First-principles data

Compound & Symmetry & System & Functional & Remark & Result \\
\hline
O6 Pb1 S1 Sr1 & P312 & - & r2SCAN & doubtful & directionally averaged hole effective mass (harmonic mean) 4.692 m_0 \\
Ag2 Hg1 S3 Sn1 Te1 & Cm & - & r²SCAN50 & - & calculated direct band gap 3.205 eV \\
GaNbO4 & P21212 & - & PBEsol & without LO-TO splitting & highest Γ-point phonon frequency 815 1/cm \\
Ge3 Hf3 N8 & R-3m & -1.5% (11-20) biaxial strain & OFR2 & - & calculated band gap Eg 1.41 eV \\
Co1 Li2 O2 S2 Sr2 & I4/mmm & - & r2SCAN & doubtful: the cell isn't fully relaxed & cell volume per atom 16.1 Å3/atom \\
HfTiVN3 & P3m1 & +1.6% biaxial strain in the (0001) plane & MS-PBEl & - & cell volume per atom 10.2 Å3/atom \\
Al4N3P & Cm & - & r2SCAN & - & CBM effective mass 0.28 m_0 \\
Mo1 N1 Zr1 & P4/nmm & - & MACE-MPA-0 (machine-learned potential) & without LO-TO splitting & highest Γ-point phonon frequency 543 1/cm \\